Crystal  Symmetry  Case  Theory  Remark  Formation energy [eV]
Mo2S3Se  No. 156  neutral Se-on-Mo antisite (SeMo) (next to 3 S and 3 Se), 24-atom supercell, referenced to the pure elements  PBE+D3(BJ)  -  5.86
Al3In3N4P2  No. 156  neutral vacant In site (VIn) (site 2 of 3), 36-atom supercell, referenced to the pure elements  DFT-r2SCAN  -  -0.22
F3Ga  No. 167  neutral vacant Ga site (VGa), supercell size: 32 atoms, chemical potential limit: F-rich  SevenNet-0 (machine-learned potential)  -  3.36
CoNiSi4  No. 166  neutral vacant Ni site (VNi), 24-atom supercell, referenced to the pure elements  DFT (LDA)  doubtful: it includes the strain energy of another functional's geometry  2.88
AsCrLaS  No. 129  neutral As-on-Cr antisite (AsCr), 32-atom supercell, referenced to the pure elements  MACE-MPA-0 (machine-learned potential)  -  0.13
HfZrTi2N4  Pmm2  neutral Hf vacancy, 32-atom cell, from the pure elements  PET-OMat-S (machine-learned potential)  -  3.56
galena (PbS)  -  neutral vacant Pb site (VPb), supercell size: 32 atoms, chemical potential limit: S-rich  DFT-r2SCAN  doubtful: it includes the strain energy of another functional's geometry  1.32
GaInPSb  No. 160  neutral vacant In site (VIn), 28-atom supercell, referenced to the pure elements  DFT-PBE  -  0.74
BaSrTi2O6  R3m  neutral Ti vacancy (site 1 of 2), 30-atom cell, from the pure elements  DFT-PBE  -  14.27
AlAs2Ga2Sb  No. 44  neutral vacant Ga site (VGa) (next to 4 As), 30-atom supercell, referenced to the pure elements  DFT-PBEsol  doubtful  3.06
SnGe2  P3m1  neutral Sn vacancy (site 1 of 2), 24-atom cell, Sn-rich  PBE+D3  doubtful: it includes the strain energy of another functional's geometry  1.95
S3SeSn2  No. 2  neutral S self-interstitial (S(i)), 24-atom supercell, referenced to the pure elements  SCAN  doubtful: it includes the strain energy of another functional's geometry  1.79
CsIO3  R3m  neutral I interstitial, 35-atom cell, from the pure elements  DFT-PBEsol  -  3.21
B2C4Li  No. 38  neutral vacant C site (VC) (site 1 of 3), 28-atom supercell, referenced to the pure elements  WC  doubtful: it includes the strain energy of another functional's geometry  2.95
GeSb2Se2Te2  No. 160  neutral vacant Te site (VTe) (3-fold site), 28-atom supercell, referenced to the pure elements  rVV10  -  1.40
NaLiNb2O6  R3  neutral Nb-on-Li antisite, 40-atom cell, from the pure elements  SevenNet-0+D3(BJ) (machine-learned potential)  -  2.33
NbO  No. 221  neutral H interstitial defect (H(i)), supercell size: 24 atoms, chemical potential limit: O-rich  DFT-r2SCAN  -  -0.26
Mo2S5Se3W2  No. 156  neutral Se-on-S antisite (SeS) (site 3 of 5), 36-atom supercell, referenced to the pure elements  DFT-PBE  doubtful: it includes the strain energy of another functional's geometry  0.51
AsGaInP  No. 21  neutral vacant In site (VIn), -2.4% biaxial strain in the (110) plane of the ordered structure, 32-atom supercell, referenced to the pure elements  DFT (LDA)  doubtful: it includes the strain energy of another functional's geometry  3.60
MoSSe7W3  No. 156  neutral Se-on-W antisite (SeW) (site 2 of 3), 36-atom supercell, referenced to the pure elements  PET-OMat-S+D3(BJ) (machine-learned potential)  -  4.67
MgO3Si  No. 12  neutral F interstitial defect (F(i)), 30-atom supercell, referenced to the pure elements  DFT-PBE  doubtful: it includes the strain energy of another functional's geometry  1.48
GeO8Si2Sn  No. 35  neutral Ge-on-Si antisite (GeSi) (site 1 of 2), 24-atom supercell, referenced to the pure elements  PBEsol+D3(BJ)  doubtful: it includes the strain energy of another functional's geometry  2.73
4H-Ge  No. 194  neutral Li interstitial defect (Li(i)), 32-atom supercell, referenced to the pure elements  DFT-PBE  doubtful  -0.11
Al7Ga  No. 65  neutral Ga-on-Al antisite (GaAl) (next to 12 Al), supercell size: 32 atoms, chemical potential limit: Ga-rich  DFT-PBEsol  -  0.10